Calculated properties

Ag1 As2 Ba1 Zn1 [I-4m2], using the BaCuZnAs2 cell parameters by HSE06 → calculated band gap 0.0 eV
InGa3P2As2 [R3m], +2.25% shear strain between [0001] and [1-100] by r2SCAN (remark: without LO-TO splitting) → highest zone-center phonon 365 cm-1